Simulation summary

With DFT (r2SCAN), we obtain for the Cu-Ga-Al compound CuGaAl (space group No. 131) a σ_abs/V for a small spherical nanoparticle in water at λ = 400–700 nm of 12 μm²/μm³ and a σ_abs/V for a small spherical nanoparticle in water at λ = 700–1350 nm of 4.7 μm²/μm³.
With DFT (r2SCAN), we obtain for the Nb-Co-Ru-Zn compound NbCoRuZn (space group No. 216) a σ_abs/V for a small spherical nanoparticle in water at λ = 400–700 nm of 7.1 μm²/μm³ and a σ_abs/V for a small spherical nanoparticle in water at λ = 700–1350 nm of 3.3 μm²/μm³.
Calculations on the Ni-Pt compound Ni₃Pt (space group No. 194) with DFT (r2SCAN) yield a σ_abs/V for a small spherical nanoparticle in water at λ = 400–700 nm of 15 μm²/μm³ and a σ_abs/V for a small spherical nanoparticle in water at λ = 700–1350 nm of 3.3 μm²/μm³.
With DFT (r2SCAN), we obtain for the Y-Ni-Sn compound Y₈NiSn₂ (space group No. 12) a σ_abs/V for a small spherical nanoparticle in water at λ = 400–700 nm of 19 μm²/μm³ and a σ_abs/V for a small spherical nanoparticle in water at λ = 700–1350 nm of 6.1 μm²/μm³.
With DFT (r2SCAN), we obtain for the Mg-Rh-Ir-In compound MgRhIrIn (space group No. 216) a σ_abs/V for a small spherical nanoparticle in water at λ = 400–700 nm of 20 μm²/μm³ and a σ_abs/V for a small spherical nanoparticle in water at λ = 700–1350 nm of 6.8 μm²/μm³.
With DFT (r2SCAN), we obtain for Pd3Ag2Al (space group Cmmm) a σ_abs/V for a small spherical nanoparticle in water at λ = 400–700 nm of 23 μm²/μm³ and a σ_abs/V for a small spherical nanoparticle in water at λ = 700–1350 nm of 4.7 μm²/μm³.
With DFT (r2SCAN), we obtain for the Mg-Zr-Zn compound MgZr₃Zn₂ (space group No. 123) a σ_abs/V for a small spherical nanoparticle in water at λ = 400–700 nm of 13 μm²/μm³ and a σ_abs/V for a small spherical nanoparticle in water at λ = 700–1350 nm of 4.3 μm²/μm³.
With DFT (r2SCAN), we obtain for the Sc-Zr-Fe compound ScZrFe₂ (space group No. 123) a σ_abs/V for a small spherical nanoparticle in water at λ = 400–700 nm of 15 μm²/μm³ and a σ_abs/V for a small spherical nanoparticle in water at λ = 700–1350 nm of 7.9 μm²/μm³.
With DFT (r2SCAN), we obtain for the La-Ni-Cu compound La₃Ni₄Cu₂ (space group No. 12) a σ_abs/V for a small spherical nanoparticle in water at λ = 400–700 nm of 15 μm²/μm³ and a σ_abs/V for a small spherical nanoparticle in water at λ = 700–1350 nm of 4.9 μm²/μm³.
Calculations on SrP₅ (strontium phosphide) (space group No. 62) with DFT (r2SCAN) yield a σ_abs/V for a small spherical nanoparticle in water at λ = 400–700 nm of 8.0 μm²/μm³ and a σ_abs/V for a small spherical nanoparticle in water at λ = 700–1350 nm of 3.1 μm²/μm³.
With DFT (r2SCAN), we obtain for the Mo-Cr-Co-Ir compound MoCrCoIr (space group No. 47) a σ_abs/V for a small spherical nanoparticle in water at λ = 400–700 nm of 7.4 μm²/μm³ and a σ_abs/V for a small spherical nanoparticle in water at λ = 700–1350 nm of 2.9 μm²/μm³.
With DFT (r2SCAN), we obtain for the Y-Sc-Mg-Zn compound YSc₂MgZn₄ (space group No. 166) a σ_abs/V for a small spherical nanoparticle in water at λ = 400–700 nm of 17 μm²/μm³ and a σ_abs/V for a small spherical nanoparticle in water at λ = 700–1350 nm of 7.3 μm²/μm³.
With DFT (r2SCAN), we obtain for Ca8ZnGa2 (space group C2/m) a σ_abs/V for a small spherical nanoparticle in water at λ = 400–700 nm of 30 μm²/μm³ and a σ_abs/V for a small spherical nanoparticle in water at λ = 700–1350 nm of 6.3 μm²/μm³.
With DFT (r2SCAN), we obtain for Sc₃GeN (space group No. 63) a σ_abs/V for a small spherical nanoparticle in water at λ = 400–700 nm of 16 μm²/μm³ and a σ_abs/V for a small spherical nanoparticle in water at λ = 700–1350 nm of 8.6 μm²/μm³.
With DFT (r2SCAN), we obtain for the Y-Rh-Zn compound Y₂RhZn (space group No. 38) a σ_abs/V for a small spherical nanoparticle in water at λ = 400–700 nm of 20 μm²/μm³ and a σ_abs/V for a small spherical nanoparticle in water at λ = 700–1350 nm of 5.2 μm²/μm³.
With DFT (r2SCAN), we obtain for CoGaGe (cobalt gallium germanide) (space group No. 62) a σ_abs/V for a small spherical nanoparticle in water at λ = 400–700 nm of 14 μm²/μm³ and a σ_abs/V for a small spherical nanoparticle in water at λ = 700–1350 nm of 6.3 μm²/μm³.
Calculations on CaAlAs (calcium aluminum arsenide) (space group No. 63) with DFT (r2SCAN) yield a σ_abs/V for a small spherical nanoparticle in water at λ = 400–700 nm of 6.2 μm²/μm³ and a σ_abs/V for a small spherical nanoparticle in water at λ = 700–1350 nm of 1.7 μm²/μm³.
With DFT (r2SCAN), we obtain for Pd2Au3Ga2 (space group C2/m) a σ_abs/V for a small spherical nanoparticle in water at λ = 400–700 nm of 23 μm²/μm³ and a σ_abs/V for a small spherical nanoparticle in water at λ = 700–1350 nm of 3.5 μm²/μm³.
With DFT (r2SCAN), we obtain for La₂Co₂Cl (lanthanum cobalt chloride) (space group No. 187) a σ_abs/V for a small spherical nanoparticle in water at λ = 400–700 nm of 15 μm²/μm³ and a σ_abs/V for a small spherical nanoparticle in water at λ = 700–1350 nm of 6.9 μm²/μm³.
With DFT (r2SCAN), we obtain for Sr2Pd4GaSb3 (space group P-4m2) a σ_abs/V for a small spherical nanoparticle in water at λ = 400–700 nm of 34 μm²/μm³ and a σ_abs/V for a small spherical nanoparticle in water at λ = 700–1350 nm of 6.3 μm²/μm³.
Calculations on the Cu-Ag-Al compound CuAgAl (space group No. 12) with DFT (r2SCAN) yield a σ_abs/V for a small spherical nanoparticle in water at λ = 400–700 nm of 15 μm²/μm³ and a σ_abs/V for a small spherical nanoparticle in water at λ = 700–1350 nm of 4.9 μm²/μm³.
Calculations on Sc2AsP (space group P4/mmm) with DFT (r2SCAN) yield a σ_abs/V for a small spherical nanoparticle in water at λ = 400–700 nm of 13 μm²/μm³ and a σ_abs/V for a small spherical nanoparticle in water at λ = 700–1350 nm of 3.8 μm²/μm³.
Calculations on Sc2NiIn2Sn4 (space group Cmmm) with DFT (r2SCAN) yield a σ_abs/V for a small spherical nanoparticle in water at λ = 400–700 nm of 12 μm²/μm³ and a σ_abs/V for a small spherical nanoparticle in water at λ = 700–1350 nm of 4.6 μm²/μm³.
Calculations on La₆SbAs₂Se₃ (space group No. 12) with r²SCAN+rVV10 yield a σ_abs/V for a small spherical nanoparticle in water at λ = 400–700 nm of 9.8 μm²/μm³ and a σ_abs/V for a small spherical nanoparticle in water at λ = 700–1350 nm of 20 μm²/μm³.
Calculations on the Nb-Ru-Ga compound Nb₂RuGa₃ (space group No. 194) with DFT (r2SCAN) yield a σ_abs/V for a small spherical nanoparticle in water at λ = 400–700 nm of 12 μm²/μm³ and a σ_abs/V for a small spherical nanoparticle in water at λ = 700–1350 nm of 4.5 μm²/μm³.
Calculations on Zr2S3 (space group P-31c) with DFT (r2SCAN) yield a σ_abs/V for a small spherical nanoparticle in water at λ = 400–700 nm of 18 μm²/μm³ and a σ_abs/V for a small spherical nanoparticle in water at λ = 700–1350 nm of 11 μm²/μm³.
With DFT (r2SCAN), we obtain for Y2GeSi (space group P21/m) a σ_abs/V for a small spherical nanoparticle in water at λ = 400–700 nm of 12 μm²/μm³ and a σ_abs/V for a small spherical nanoparticle in water at λ = 700–1350 nm of 7.5 μm²/μm³.
Calculations on the Y-Mg-Al compound YMg₄Al₂ (space group No. 65) with DFT (r2SCAN) yield a σ_abs/V for a small spherical nanoparticle in water at λ = 400–700 nm of 11 μm²/μm³ and a σ_abs/V for a small spherical nanoparticle in water at λ = 700–1350 nm of 4.1 μm²/μm³.
Calculations on the Sc-Hf-Zn compound ScHfZn₂ (space group No. 123) with DFT (r2SCAN) yield a σ_abs/V for a small spherical nanoparticle in water at λ = 400–700 nm of 15 μm²/μm³ and a σ_abs/V for a small spherical nanoparticle in water at λ = 700–1350 nm of 4.4 μm²/μm³.
Calculations on the Ca-Au-Al compound Ca₃Au₄Al₇ (space group No. 12) with DFT (r2SCAN) yield a σ_abs/V for a small spherical nanoparticle in water at λ = 400–700 nm of 17 μm²/μm³ and a σ_abs/V for a small spherical nanoparticle in water at λ = 700–1350 nm of 3.9 μm²/μm³.
With DFT (r2SCAN), we obtain for Hf₄Rh₁₂P (hafnium rhodium phosphide) (space group No. 229) a σ_abs/V for a small spherical nanoparticle in water at λ = 400–700 nm of 8.6 μm²/μm³ and a σ_abs/V for a small spherical nanoparticle in water at λ = 700–1350 nm of 5.7 μm²/μm³.
Calculations on Y6Ru5Ga (space group Immm) with DFT (r2SCAN) yield a σ_abs/V for a small spherical nanoparticle in water at λ = 400–700 nm of 19 μm²/μm³ and a σ_abs/V for a small spherical nanoparticle in water at λ = 700–1350 nm of 5.6 μm²/μm³.